Compound & Space group & System & Method & Result & observed \\
\hline
Zr3TiO8 & P-43m & -1.6% biaxial strain in the (001) plane & DFT-r2SCAN & density 5.814 g/cm³; mean distance to the nearest neighbour 1.985 Å; shortest distance from O to its first shell of neighbours 1.851 Å; longest distance from O to its first shell of neighbours 2.131 Å; strain normal to the (001) plane 1.296 % & - \\
rhombohedral GeS & R-3m, No. 166 & - & r2SCAN+rVV10 & density 4.096 g/cm³; mean distance to the nearest neighbour 2.418 Å; lattice constant a 3.607 Å; lattice constant c 22.59 Å; mean distance from the S site to its 3 nearest neighbours 2.418 Å & GeS (amorphous): density 3.31 g/cm³ (red-brown form, specific gravity) \\
cubic Ni3Sb & Pm-3m, No. 221 & - & DFT-r2SCAN & density 9.828 g/cm³; mean distance to the nearest neighbour 2.611 Å; lattice constant a 3.692 Å; mean distance from the Sb site to its 12 nearest neighbours 2.611 Å & - \\
monoclinic Ga2Al2B2Sb5P & C2, No. 5 & - & DFT-r2SCAN & density 4.984 g/cm³; mean distance to the nearest neighbour 2.394 Å; lattice constant a 5.690 Å; lattice constant b 17.59 Å; lattice constant c 5.693 Å; β of the conventional cell 90.53 ° & - \\
Sc6CoNi3Zn2 & I4mm & - & DFT-PBEsol & density 5.502 g/cm³; mean distance to the nearest neighbour 2.718 Å; lattice constant a 4.472 Å; lattice constant c 19.18 Å; mean distance from Co to its 8 nearest neighbours 2.697 Å; mean distance from Ni to its 8 nearest neighbours 2.708 Å & - \\
cubic HfCu4Ga & F-43m, No. 216 & - & DFT-r2SCAN & density 10.25 g/cm³; mean distance to the nearest neighbour 2.571 Å; lattice constant a 6.879 Å; mean distance from the Ga site to its 16 nearest neighbours 2.883 Å & - \\
orthorhombic PtPd3 & Pmm2, No. 25 & - & DFT-r2SCAN & density 14.18 g/cm³; mean distance to the nearest neighbour 2.729 Å; lattice constant a 2.746 Å; lattice constant b 4.632 Å; lattice constant c 4.737 Å; mean distance from the Pd site to its 12 nearest neighbours 2.773 Å & - \\
orthorhombic Sn2SSe & Pmn2_1, No. 31 & - & r2SCAN+rVV10 & density 5.566 g/cm³; mean distance to the nearest neighbour 2.687 Å; lattice constant a 4.041 Å; lattice constant b 11.38 Å; lattice constant c 4.519 Å; mean distance from Se to its 3 nearest neighbours 2.758 Å & - \\
orthorhombic La2Au3Ga & Pmm2, No. 25 & - & DFT-r2SCAN & density 10.83 g/cm³; mean distance to the nearest neighbour 2.845 Å; lattice constant a 3.807 Å; lattice constant b 4.621 Å; lattice constant c 8.176 Å; mean distance from the La site to its 12 nearest neighbours 3.303 Å & - \\
monoclinic Pb2Zn2SSe3 & Pm, No. 6 & - & DFT-PBEsol & density 7.300 g/cm³; mean distance to the nearest neighbour 2.606 Å; lattice constant a 7.085 Å; lattice constant b 3.833 Å; lattice constant c 7.381 Å; β of the conventional cell 112.5 ° & - \\
monoclinic AuZn2 & C2/m, No. 12 & - & DFT-PBEsol & density 12.09 g/cm³; mean distance to the nearest neighbour 2.657 Å; lattice constant a 9.827 Å; lattice constant b 2.898 Å; lattice constant c 6.546 Å; β of the conventional cell 105.0 ° & - \\
tetragonal KHI2 & I4/mcm, No. 140 & - & DFT-r2SCAN & density 3.489 g/cm³; mean distance to the nearest neighbour 2.357 Å; lattice constant a 8.045 Å; lattice constant c 8.647 Å; mean distance from K to its 8 nearest neighbours 3.692 Å & - \\
monoclinic SnSi5As8 & Pm, No. 6 & - & DFT-r2SCAN & density 4.239 g/cm³; mean distance to the nearest neighbour 2.373 Å; lattice constant a 10.04 Å; lattice constant b 3.757 Å; lattice constant c 10.15 Å; β of the conventional cell 118.7 ° & - \\
tetragonal Zr2Co & I4/mmm, No. 139 & - & DFT-r2SCAN & density 7.136 g/cm³; mean distance to the nearest neighbour 2.796 Å; lattice constant a 3.223 Å; lattice constant c 10.81 Å; mean distance from the Zr site to its 14 nearest neighbours 3.120 Å & - \\
tetragonal VIr & I4_1/amd, No. 141 & - & DFT-r2SCAN & density 14.75 g/cm³; mean distance to the nearest neighbour 2.633 Å; lattice constant a 3.724 Å; lattice constant c 7.897 Å; mean distance from the V site to its 12 nearest neighbours 2.687 Å & - \\
tetragonal MgGa2GeN4 & I-42m, No. 121 & - & DFT-r2SCAN & density 5.266 g/cm³; mean distance to the nearest neighbour 1.913 Å; lattice constant a 4.574 Å; lattice constant c 8.814 Å; mean distance from the Ge site to its 4 nearest neighbours 1.866 Å & - \\
tetragonal ZnCdTe2 & P-4m2, No. 115 & 2 + 2 superlattice & DFT-r2SCAN & density 5.654 g/cm³; mean distance to the nearest neighbour 2.725 Å; lattice constant a 4.463 Å; lattice constant c 12.77 Å; mean distance from Cd to its 4 nearest neighbours 2.819 Å; mean distance from Zn to its 4 nearest neighbours 2.672 Å & - \\
trigonal RbPbSbBr6 & P312, No. 149 & - & DFT-HSE06 & density 3.917 g/cm³; mean distance to the nearest neighbour 2.922 Å; lattice constant a 7.607 Å; lattice constant c 7.563 Å; mean distance from Br to its 2 nearest neighbours 2.931 Å & - \\
Ni3PtAs8 & R-3 & - & DFT-r2SCAN & density 8.169 g/cm³; mean distance to the nearest neighbour 2.399 Å; lattice constant a 8.239 Å; lattice constant c 10.07 Å; mean distance from Pt to its 6 nearest neighbours 2.492 Å; mean distance from Ni to its 6 nearest neighbours 2.400 Å & - \\
monoclinic CsAg2Cl2I & P2_1/m, No. 11 & - & DFT-r2SCAN & density 4.547 g/cm³; mean distance to the nearest neighbour 2.802 Å; lattice constant a 7.796 Å; lattice constant b 5.862 Å; lattice constant c 9.250 Å; β of the conventional cell 109.3 ° & - \\
hexagonal Sc2Te & P6_3/mmc, No. 194 & - & DFT-r2SCAN & density 4.563 g/cm³; mean distance to the nearest neighbour 2.922 Å; lattice constant a 3.767 Å; lattice constant c 12.88 Å; mean distance from the Te site to its 6 nearest neighbours 2.922 Å & - \\
tetragonal Pt4Ag6LiAu & I4/mmm, No. 139 & - & DFT-PBEsol & density 14.36 g/cm³; mean distance to the nearest neighbour 2.775 Å; lattice constant a 3.924 Å; lattice constant c 24.50 Å; mean distance from the Ag site to its 12 nearest neighbours 2.813 Å & - \\
SrK2O2 & C2/m & - & rVV10 & density 2.867 g/cm³; mean distance to the nearest neighbour 2.586 Å; mean distance from K to its 3 nearest neighbours 2.574 Å & - \\
Y4InZn & P4/mmm & - & DFT-r2SCAN & density 5.333 g/cm³; mean distance to the nearest neighbour 3.173 Å; lattice constant a 3.579 Å; lattice constant c 13.03 Å; mean distance from the In site to its 8 nearest neighbours 3.272 Å & - \\